DFT results

K2 Ni1 O2 Sr2 Te2 (No. 139) by PBEsol (remark: not the ground state) -> formation energy -1.25 eV per atom
In2Ga3P3S3 (Pmm2) by SCAN+rVV10 (remark: doubtful: it includes the strain energy of another functional's geometry) -> formation energy -0.57 eV per atom
K2 Li4 P1 Sb1 (No. 25) by HSE06 -> volume 24.6 Å³ per atom
Co2 Ge1 Mn1 (No. 225) by r²SCAN -> volume 11.5 Å³ per atom
2H-BaNiO3 (P63/mmc), -1% uniaxial strain along [0001] by HSE06 (remark: without LO-TO splitting) -> highest zone-center phonon frequency 670 cm⁻¹
Ca1 Ga2 Zn1 (No. 63) by PBEsol -> lowest optical phonon at the zone centre (negative if imaginary) 79.90 cm⁻¹, electron-phonon coupling constant λ 0.478, electrons' mean free path at 300 K 7.109 nm
Co1 Ni1 O2 (No. 166), ε_biax = +3.6% in the (0001) plane by optB88-vdW -> calculated band gap 0.00 eV
L12 titanium trialuminide (No. 221), ε_biax = +1% in the (001) plane by mBEEF -> calculated band gap 0.00 eV [experimental value: unstrained TiAl3 (phase not stated): band gap 0 eV (metallic, no gap)]
Ru2CuAl3 (P4/mmm) by OFR2 -> density of states within about 0.2 eV of the Fermi level 0.339 states/eV per atom
ordered AlAs0.2Sb0.8 (No. 82), external pressure of 1.5 GPa by PBEsol+D3(BJ) -> calculated smallest direct gap 1.555 eV
PbGe3C2 (P3m1), at 5 GPa by HISS -> calculated band gap 0.00 eV
As1 O6 P1 Sc2 (No. 160) by LDA -> bulk modulus 100 GPa